First-principles data

the gas-phase dissociative electron attachment e⁻ + ZnH(iPr) → Zn(iPr) + H⁻ by PBE0-D3(BJ)//ωB97X-D3(BJ) (remark: not checked against measurements) → thermochemical onset at 0 K 2.50 eV
α-quartz SiO2 [P3_221], Cu(Si) defect by DFT (r2SCAN) → distance between Cu and its nearest neighbor O in the +1 charge state 1.80 Å, copper displacement from the lattice site in the +1 charge state 0.04 Å, distance between Cu and its nearest neighbor O in the -1 charge state 1.82 Å, copper displacement from the lattice site in the -1 charge state 0.21 Å, distance between Cu and its nearest neighbor O in the -2 charge state 1.86 Å, copper displacement from the lattice site in the -2 charge state 0.30 Å
gaseous GeMe3(OPh) by PBE0-D3(BJ) → Ge-C bond length (central atom to ligand) 1.933 Å, Ge-O bond length (central atom to ligand) 1.813 Å, intrinsic atomic orbital (IAO) charge of the central Ge atom 1.22 e, q_Bader(Ge), central atom 1.82 e
Ni2Al3 [P-3m1], Ti(i) defect by r2SCAN + defect scattering theory (remark: not checked against measurements) → Tr(Δρ_0)/(3c) (c → 0) 23.6 μΩ cm per at.%, residual resistivity increase per at.% of defects along [100], dilute limit 19.0 μΩ cm per at.%, specific residual resistivity along the c axis (dilute limit) 32.6 μΩ cm per at.%